At the mBJ level, InAl3As3P [Amm2] shows a hole effective mass mh* harmonically averaged over directions of 0.288 m0.
At the DFT-HSE06 level, KNbO3 [P4mm] (+3.6% shear strain between [110] and [001]) (remark: doubtful) shows a hole effective mass mh* harmonically averaged over directions of 1.423 m0.
At the GLLB-SC level, Ti3SnO8 [P2] (+1.5% uniaxial strain along [100]) (remark: doubtful) shows a hole effective mass mh* harmonically averaged over directions of 3.038 m0.
At the DFT-r2SCAN level, CaGa4O7 [C2/c] (remark: doubtful) shows a hole effective mass mh* harmonically averaged over directions of 1.821 m0.
At the DFT-r2SCAN level, Cs2MnF6 [P-3m1] (+2% biaxial strain in the (0001) plane, other dimensions held) (remark: doubtful) shows a hole effective mass mh* harmonically averaged over directions of 7.778 m0.
According to SCAN, Ga4AlAs5 [I-4] (+1.5% biaxial strain in the (001) plane) has a hole effective mass mh* harmonically averaged over directions of 0.124 m0, an E_strain of 3.623 meV atom⁻¹ and a mean in-plane normal stress in the tension-positive convention of 1.760 GPa.
According to DFT-r2SCAN, Cd3Hg2S3Te2 [I-4m2] (remark: doubtful: the gap is so narrow that the bands may be inverted) has a hole effective mass mh* harmonically averaged over directions of 0.108 m0.
At the DFT (LDA) level, KAuCl4 [P21/c] (remark: doubtful) shows a hole effective mass mh* harmonically averaged over directions of 2.375 m0.